Computed values

When hexagonal CoTe2 (No. 186) is calculated with r²SCAN+rVV10, the unscreened plasma energy of free electrons is 3.94 eV, the least unscreened plasma energy over polarisations is 2.24 eV, the lowest plasmon is 18.69 eV, the sunlight absorbed by an opaque piece is 47 %, the daylight through a 10 nm film is 28 % and the width of hyperbolic range is 0.00 eV. We ran r²SCAN+U+rVV10 shifted to the HSE06 gap on rhombohedral Na3MnIn3Br8 (No. 166) and found that its refractive index at 589 nm (across c) is 2.05 and its refractive index at 589 nm (along c) is 2.15. When monoclinic Li2MnSiO4(CO3) (No. 11) is calculated with r²SCAN+U, the electron density of states mass is 26 m_e, the effective density of conduction states at 300 K is 3.4e+21 per cm³, the distance to the next conduction band of its spin is 0.01 eV, the hole mass is 3.9 m_e, the hole density of states mass is 6.3 m_e and the effective density of valence states at 300 K is 4e+20 per cm³. We ran HSE06 on monoclinic Rb2PuO2F4 (No. 12) and found that its calculated least direct gap is 4.02 eV. We ran r²SCAN + SOC on Y6MnBi2 (P-62m) and found that its magnetic anisotropy constant is 0.16 MJ/m³, its magnetic anisotropy energy is 0.26 meV per magnetic atom and its spin magnetisation is 0.06 T. When hexagonal Co7Rh (No. 187) is calculated with r2SCAN, the site moments (Rh) is 0.76 μB. We ran r2SCAN on tetragonal Sr2MgIr4Ge3 (No. 115) and found that its interband ε2 (3 eV) is 11 and its interband ε2 (5 eV) is 5.0. We ran HSE06 on orthorhombic CsLiThSe3 (No. 63) and found that its calculated least direct gap is 3.19 eV, its calculated band gap with spin-orbit coupling is 3.16 eV and its calculated least direct gap with spin-orbit coupling is 3.18 eV. We ran r2SCAN on monoclinic Li3Tb2YS6 (No. 12) and found that its formation energy is -2.12 eV/atom. We ran r2SCAN on hexagonal ThFe5 (No. 191) and found that its plasma frequency is 4.08 eV, its rms Fermi velocity is 3.74 ×10⁵ m/s, its resistivity times mean free path is 12.5 ×10⁻¹⁶ Ω m², its lowest plasma frequency is 4.03 eV, its highest plasma frequency is 4.10 eV and its resistivity times mean free path along best axis is 11.8 ×10⁻¹⁶ Ω m². We ran r2SCAN on monoclinic TiPd3Zn (No. 15) and found that its quadrupole coupling size (Zn) is 6.85 MHz and its highest NQR line (Zn) is 1.93 MHz. When tetragonal WRu2P (No. 123) is calculated with r2SCAN, the colour CIELAB (L*) is 83, the colour CIELAB (a*) is -4, the colour CIELAB (b*) is 5 and the colour CIELAB (C*) is 6. We ran r²SCAN+rVV10 shifted to the HSE06 gap on hexagonal La3CuGeSe7 (No. 173) and found that its calculated onset above band gap is 0.36 eV, its onset of direct absorption at 10 per μm is 2.94 eV, its direct absorption at 589 nm is 0.00 per μm and its efficiency of an ideal solar cell 0.5 μm thick by direct absorption is 11.0 %. When NbMnCoGa (I-4m2) is calculated with r2SCAN, the volume is 13.6 Å³/atom. We ran r2SCAN on ScIr2Al2 (P4/mbm) and found that its elastic constant (C11) is 230 GPa, its elastic constant (C12) is 231 GPa, its elastic constant (C13) is 85.1 GPa, its elastic constant (C33) is 432 GPa, its elastic constant (C44) is 74.4 GPa and its elastic constant (C66) is 46.5 GPa. When tetragonal Mn3RuIr12 (No. 123) is calculated with r2SCAN, the mean Bader charge (Mn) is 1.02 e, the mean Bader charge (Ru) is 0.41 e and the mean Bader charge (Ir) is -0.29 e.